DFT results

a-Si3N4 with an areal density of 4.3 per nm² for NH2 and 4.3 per nm² for NH, reaction N-H* + Ru(C6H6)(chd) → N-Ru(C6H6)(chd·H)* (Ru(C6H6)(chd) = (benzene)(1,3-cyclohexadiene)ruthenium) at a full inhibitor layer of acetic acid (bound by AcOH + NH2* → C2H3O2* + NH3; 4.3 per nm²), less one molecule per cell,, 1.16 nm² supercell, gas pressure 10 Pa | transition-state theory on r2SCAN+rVV10 (remark: not checked against measurements; a spectator ligand has slipped on or left its metal; its edge-sharing tetrahedra may be unusually reactive; one patch of a glass that a learned potential made; the slab has a lower form; with estimated vibrations) | activation energy of the reaction from the adsorbed state, from the local Arrhenius slope at 250 °C: 1.96 eV | log10 of the pre-exponential factor for the reaction from the adsorbed state in s⁻¹ at 250 °C: 13.3 | log10 of the surface reaction rate constant relative to the adsorbed state, k in s⁻¹, T = 250 °C: -5.7 | log10(k_−1/s⁻¹) for the reverse step at 250 °C: 6.7 | log10 of the forward rate per site in s⁻¹ at 250 °C, ignoring the reverse reaction: -12.1
methylated amorphous SiO2 (a model of SiOCH), with 2.8 Si-CH3 and 1.4 OH per nm², carrying the product of O-H* + RuCp2 → O-Ru(C5H5)* + CpH, reaction Ru(C5H5)* + H2 → RuH* + CpH, 1.45 nm² supercell, gas pressure 10 Pa | transition-state theory on r2SCAN+rVV10 (remark: not checked against measurements; a lower path may exist; a spin crossing wasn't calculated; its electronic state is in doubt; one patch of a glass that a learned potential made; the slab may have a lower form; with estimated vibrations) | activation energy of the reaction from the adsorbed state, from the local Arrhenius slope at 250 °C: 1.44 eV | log10 of the pre-exponential factor for the reaction from the adsorbed state in s⁻¹ at 250 °C: 13.1 | log10 of the surface reaction rate constant relative to the adsorbed state, k in s⁻¹, T = 250 °C: -0.7 | log10(k_−1/s⁻¹) for the reverse step at 250 °C: 3.5 | log10 of the forward rate per site in s⁻¹ at 250 °C, ignoring the reverse reaction: -7.0
amorphous Al2O3 film surface with an areal OH density of 7.2/nm², reaction C5H9O2* + H2 → tBuCOOH + H* at a full inhibitor layer of pivalic acid (bound by tBuCOOH + OH* → C5H9O2* + H2O; 3.6 per nm²), 1.11 nm² supercell, gas pressure 10 Pa | transition-state theory on optB88-vdW//r2SCAN+rVV10 (remark: r2SCAN+rVV10 missed its lab check on layers' densities and losses; a higher saddle may lie on the way; one patch of a glass that a learned potential made; the slab has a lower form) | activation energy of the reaction from the adsorbed state, from the local Arrhenius slope at 250 °C: 1.40 eV | log10 of the surface reaction rate constant relative to the adsorbed state, k in s⁻¹, T = 250 °C: -4.4 | log10(k_−1/s⁻¹) for the reverse step at 250 °C: 10.8 | log10 γ (γ = reaction probability per collision) at 250 °C: -20.6
bare Ru(0001) slab, reaction Ru(EtCp)2 → C14H17Ru* + H* (by C-H scission; Ru(EtCp)2 = bis(ethylcyclopentadienyl)ruthenium) at a full inhibitor layer of C6H6 (bound by C6H6 → C6H6*; 2.5 per nm²), less one molecule per cell,, 1.57 nm² supercell, gas pressure 10 Pa | transition-state theory on optB88-vdW//r2SCAN+rVV10 (remark: not checked against measurements; the inhibitors move aside, over an unknown barrier; with estimated vibrations) | activation energy of the reaction from the adsorbed state, from the local Arrhenius slope at 250 °C: 0.71 eV | log10 of the surface reaction rate constant relative to the adsorbed state, k in s⁻¹, T = 250 °C: 6.0 | log10(k_−1/s⁻¹) for the reverse step at 250 °C: 0.8 | log10 γ (γ = reaction probability per collision) at 250 °C: -3.5